{"compound": "reaction Ir(acac)(CO)2* → Ir(CH3C(O)CC(CH3)O)(CO)2* + H* on Ir(211) precovered with 1.6 acac per nm²", "system": "1.82 nm² cell, acac: acetylacetonate", "method": "harmonic transition-state theory on rev-vdW-DF2", "remark": "this method missed its lab check on clean surfaces' barriers; the layer rearranges into a higher form than its reference, and a lower one may exist; the layer has a lower arrangement that the search missed; the search may have missed a lower arrangement of the layer; may be too fast, as any rise to the separated fragments isn't counted", "log10 of the forward rate coefficient in s⁻¹ at 200 °C": 10.4, "log10 of the forward rate coefficient in s⁻¹ at 300 °C": 11.0, "log10 of the forward rate coefficient in s⁻¹ at 400 °C": 11.4}
{"compound": "reaction AlH2(iPr-amd)* → AlH(iPr-amd)* + H* on Al-terminated NiAl(100)", "system": "iPr-amd: N,N'-diisopropylacetamidinate", "method": "harmonic transition-state theory on optB88-vdW//rev-vdW-DF2", "remark": "the same calculation in rev-vdW-DF2 missed its lab check on barriers; the barrier may be far too high, as the path may not begin at the reactant's lowest pose", "log10 of the forward rate coefficient in s⁻¹ at 200 °C": 7.7, "log10 of the forward rate coefficient in s⁻¹ at 300 °C": 8.7, "log10 of the forward rate coefficient in s⁻¹ at 400 °C": 9.4, "300 °C reverse rate constant per site at unit coverages, log10(k/s⁻¹)": 6.5, "log10 of the probability of reaction per surface impingement from the gas at 300 °C": 0.0}
{"compound": "Mo(NH2)Cl5_ads + H_ads → Mo(NH2)Cl4_ads + HCl_ads on Mo2N(001) (β phase, Mo/N-terminated)", "method": "harmonic transition-state theory on optB88-vdW//rev-vdW-DF2", "remark": "the same calculation in rev-vdW-DF2 missed its lab check on barriers; a much lower path may exist; only an estimate, as no saddle converged", "log10 of the forward reaction rate per site in s⁻¹ at unit coverages and 200 °C": -2.4, "log10 of the forward reaction rate per site in s⁻¹ at unit coverages and 300 °C": 0.2, "log10 of the forward reaction rate per site in s⁻¹ at unit coverages and 400 °C": 2.0, "300 °C reverse rate constant per site at unit coverages, log10(k/s⁻¹)": -8.8}
{"compound": "the reaction RuCl2(CO)3* → RuCl2(CO)2* + CO* on Ru/Si-terminated CsCl-type RuSi(110) precovered with 14.4 Si per nm²", "system": "0.97 nm² cell", "method": "harmonic transition-state theory on RPBE//rev-vdW-DF2", "remark": "the surface itself rearranges; the barrier may be too high, as the path starts above the reactants' lowest state; only an estimate, as no saddle converged; may be too fast, as any rise to the separated fragments isn't counted", "log10 of the forward rate coefficient in s⁻¹ at 200 °C": -1.2, "log10 of the forward rate coefficient in s⁻¹ at 300 °C": 1.1, "log10 of the forward rate coefficient in s⁻¹ at 400 °C": 2.7}
{"compound": "reaction Ru(Me-amd)2(CO)2* → Ru(Me-amd)2(CO)* + CO* on Ru(0001) precovered with 10.1 H per nm²", "system": "1.59 nm² cell, Me-amd: N,N'-dimethylacetamidinate", "method": "harmonic transition-state theory on optB88-vdW//rev-vdW-DF2", "remark": "the same calculation in rev-vdW-DF2 missed its lab check on clean surfaces' barriers; the search may have missed a lower arrangement of the layer; may be too fast, as any rise to the separated fragments isn't counted", "log10 of the forward rate coefficient in s⁻¹ at 200 °C": 8.8, "log10 of the forward rate coefficient in s⁻¹ at 300 °C": 9.6, "log10 of the forward rate coefficient in s⁻¹ at 400 °C": 10.1}
{"compound": "bond-breaking step CHCHCHCHCHCCHCH* → CHCHCCHCH* + CHCHCH* on η2-CuAl(001) (b < c < a) terminated in Al/Cu", "method": "harmonic transition-state theory on optB88-vdW//rev-vdW-DF2", "remark": "the same calculation in rev-vdW-DF2 missed its lab check on barriers; the surface itself rearranges", "log10 of the forward rate coefficient in s⁻¹ at 200 °C": 1.2, "log10 of the forward rate coefficient in s⁻¹ at 300 °C": 3.2, "log10 of the forward rate coefficient in s⁻¹ at 400 °C": 4.6, "300 °C reverse rate constant per site at unit coverages, log10(k/s⁻¹)": 0.5}
{"compound": "SiBr2I2* dissociation to SiBr2I* and I* on Mo/Si-terminated t-MoSi2(110)", "method": "harmonic transition-state theory on r2SCAN+rVV10//rev-vdW-DF2", "remark": "the same calculation in rev-vdW-DF2 missed its lab check on barriers; the barrier may be too low, as DFT didn't follow the whole path", "log10 of the forward rate coefficient in s⁻¹ at 200 °C": 9.2, "log10 of the forward rate coefficient in s⁻¹ at 300 °C": 9.8, "log10 of the forward rate coefficient in s⁻¹ at 400 °C": 10.2, "300 °C reverse rate constant per site at unit coverages, log10(k/s⁻¹)": 3.1, "log10 of the probability of reaction per surface impingement from the gas at 300 °C": 0.0}
{"compound": "the reaction MoH2Cp2* → MoH2(cyclo[CCHCHCHCH])(Cp)* + H* on Mo(321) precovered with 10.8 NH per nm²", "system": "1.67 nm² cell", "method": "harmonic transition-state theory on optB88-vdW//rev-vdW-DF2", "remark": "the same calculation in rev-vdW-DF2 missed its lab check on clean surfaces' barriers; a pose with a barely broken bond is lower; an adsorbed state may be short-lived; may be too fast, as any rise to the separated fragments isn't counted", "log10 of the forward rate coefficient in s⁻¹ at 200 °C": 0.4, "log10 of the forward rate coefficient in s⁻¹ at 300 °C": 2.3, "log10 of the forward rate coefficient in s⁻¹ at 400 °C": 3.7}
{"compound": "cleavage of MoO2Cl2* into MoO2Cl* + Cl* on a Mo3Si(110) slab terminated by Si and pre-covered by 3.7 N(CH3)2 per nm²", "system": "surface cell area 1.35 nm²", "method": "harmonic transition-state theory on RPBE//rev-vdW-DF2", "remark": "the layer rearranges into a higher form than its reference, and a lower one may exist; the search may have missed a lower arrangement of the layer; may be too fast, as any rise to the separated fragments isn't counted; the reactant is unbound in this method, so this means little", "log10 of the forward rate coefficient in s⁻¹ at 200 °C": 6.6, "log10 of the forward rate coefficient in s⁻¹ at 300 °C": 7.7, "log10 of the forward rate coefficient in s⁻¹ at 400 °C": 8.5}
{"compound": "reaction Ni(CH2CHCH2)(Cp)* → Ni(cyclo[CCHCHCHCH])(CH2CHCH2)* + H* on Ni/Si-terminated NiSi(111) precovered with 2.6 Si per nm²", "system": "surface cell area 1.16 nm²", "method": "harmonic transition-state theory on rev-vdW-DF2", "remark": "this method missed its lab check on clean surfaces' barriers; may be too fast, as any rise to the separated fragments isn't counted", "log10 of the forward rate coefficient in s⁻¹ at 200 °C": -0.5, "log10 of the forward rate coefficient in s⁻¹ at 300 °C": 1.9, "log10 of the forward rate coefficient in s⁻¹ at 400 °C": 3.5, "log10 of the probability of reaction per surface impingement from the gas at 300 °C": -0.5}
{"compound": "Rh(acac)3* + O* → Rh(acac)2* + CH3C(O)2CHC(CH3)O* on Rh(100)", "system": "acac: acetylacetonate", "method": "harmonic transition-state theory on r2SCAN+rVV10//rev-vdW-DF2", "remark": "the same calculation in rev-vdW-DF2 missed its lab check on barriers; the path may rise further; only an estimate, as no saddle converged", "log10 of the forward reaction rate per site in s⁻¹ at unit coverages and 200 °C": 3.3, "log10 of the forward reaction rate per site in s⁻¹ at unit coverages and 300 °C": 4.9, "log10 of the forward reaction rate per site in s⁻¹ at unit coverages and 400 °C": 6.1, "300 °C reverse rate constant per site at unit coverages, log10(k/s⁻¹)": -6.7}
{"compound": "reaction Zr(CH3)* + H* → Zr* + CH4* on Si-terminated ZrSi2(021) (axes c < a < b)", "method": "harmonic transition-state theory on RPBE//rev-vdW-DF2", "remark": "only an estimate, as no saddle converged", "log10 of the forward reaction rate per site in s⁻¹ at unit coverages and 200 °C": 1.7, "log10 of the forward reaction rate per site in s⁻¹ at unit coverages and 300 °C": 3.5, "log10 of the forward reaction rate per site in s⁻¹ at unit coverages and 400 °C": 4.8, "300 °C reverse rate constant per site at unit coverages, log10(k/s⁻¹)": 4.7}